{"compound": "YMg2AsO6", "space_group": "No. 146", "system": "R3-ordered, unlike-pair fraction 23%", "method": "r²SCAN", "mean atomic volume [Å³/atom]": 10.6}
{"compound": "Co3Ni", "space_group": "P-6m2", "method": "WC", "mean atomic volume [Å³/atom]": 10.5}